Q: What does BLYP give for monoclinic NiZnAl2(100) surface (P2_1/m, No. 11) (12.4 Å thin film)?
A: The calculated band gap is 0.00 eV.